DFT results

Crystal	Symmetry	Method	Mean distance from Na to its 6 nearest neighbours [Å]
NaICl2	C2/c	r2SCAN	2.873
ordered Na0.5Li1.5BF5	C2/m, no. 12	r2SCAN	2.232
Na2YScTe4	P2/m, no. 10	HSE06	3.236